DFT results

Task: estimate the PBEsol ΔSCF on r2SCAN+rVV10 geometries result for a surface Ru atom (bonded to 9 Ru, and to 2 C of the adsorbate; 0.1 Å above the adsorbate-free surface's top heavy atom; one of 2 alike) beside intact adsorbed HfCp2Me2 on bare Ru(0001) surface (adsorbate coverage of 0.99 per nm²) (remark: its lab check passed, but had no case like this; at best metastable, as a reacted form is lower).
Answer: Ru 3d5/2 core-level binding energy (CLBE, Fermi-level reference, aligned to one measured peak) 279.69 eV and Ru 3d5/2 core-level shift with respect to the substrate line -0.31 eV

Q: What does r2SCAN ΔSCF on r2SCAN+rVV10 geometries give for a surface Ru atom (bonded to 6 Al and 4 Ru, and to N of the adsorbate; 0.2 Å above the adsorbate-free surface's top heavy atom) beside intact adsorbed SiMe3(NMe2) on clean (110)-oriented RuAl surface (adsorbate coverage of 1.00 per nm²) (remark: its lab check passed, but had no case like this; its calibration, in a metal, may not carry over)?
A: The Ru 3d5/2 core-level binding energy (CLBE, Fermi-level reference, aligned to one measured peak) is 278.82 eV.